GaAl3O6 [#146], +1.5% uniaxial strain along [0001]
functional: DFT (PBEsol)
avg. transverse strain ε_T: -0.290 %

Ga3Al2N2As3 [#160], -2.25% uniaxial strain along [0001]
functional: DFT (PBE)
avg. transverse strain ε_T: 0.608 %